crystal & system & functional & remark & A$_{iso}$(⁸⁹Y) [MHz] & anisotropic ⁸⁹Y hyperfine parameter b (A∥ = a + 2b) [MHz] \\
\hline
C-type Y$_{2}$O$_{3}$ & interstitial oxygen, charge +1, spin 1/2, about C1 symmetry, nucleus: Y with 6 O at 2.16 to 2.32 Å, 2.29 Å from the atom with the most spin & PBEsol on HSE06 geometries & the isotropic part lacks core polarization & 3.74 & -0.02 \\